Q: What does r2SCAN give for the In3P2As(100) surface (Pmn21) (10.5 Å thick film)?
A: The VBM depth below vacuum is 5.30 eV.

Task: estimate the HISS+SOC result for a freestanding sheet of ZnBi2F12 (P-1) (2 layers thick).
Answer: VBM depth below vacuum 12.99 eV

Task: estimate the PBEsol+D3(BJ) result for a freestanding sheet of SbSeCl (C2/m) (2 layers thick).
Answer: VBM depth below vacuum 6.01 eV

Task: estimate the HSE12 result for a (11-20) film of Li2TlAsI6 (about 11 Å thick (on the ordered crystal's own axes)).
Answer: VBM depth below vacuum 6.64 eV

Task: estimate the mBEEF result for a sheet of Sn3Pt2S10 (C2/m) (1 layer).
Answer: VBM depth below vacuum 6.92 eV

Q: What does PBEsol give for the Ba2CdP2(100) surface (Cmc21) (8.9 Å thick film)?
A: The VBM depth below vacuum is 3.37 eV.

Q: What does HSE06 give for the Cs4RhO4(100) surface (I4/m) (4.3 Å thick film) (remark: not the ground state)?
A: The VBM depth below vacuum is 2.83 eV.

Q: What does HSE06 give for a freestanding sheet of AuTlBr4 (C2/m) (1 ML)?
A: The VBM depth below vacuum is 7.17 eV.

Q: What does TASK give for the (100) surface of BeCd2SeTe2 (Imm2) (8.4 Å film)?
A: The VBM depth below vacuum is 5.40 eV.

Q: What does r2SCAN give for the Rb2CdCl2Br2(100) surface (I4/mmm) (10.4 Å thick film)?
A: The VBM depth below vacuum is 6.33 eV.

Q: What does BLYP give for a freestanding sheet of Si2Se?
A: The VBM depth below vacuum is 4.52 eV.

Task: estimate the PBEsol result for the RbCuO2(100) surface (Cmcm) (9.7 Å thick film).
Answer: VBM depth below vacuum 3.46 eV